* orthorhombic Ba1 F22 Sb2 Xe5 (#69): r2SCAN shifted to the HSE06 gap refractive index at long wavelengths 1.56, electronic permittivity 2.43, refractive index at 589 nm 1.58, birefringence at long wavelengths 0.200, birefringence at 589 nm 0.217, Abbe number 42